Calculations on Au on Mg's site in Mg3CdTe4 (space group P-43m) (an ordered alloy) with r²SCAN+rVV10 yield a Bader charge on Au for defect charge state q = -1 of -0.22 e.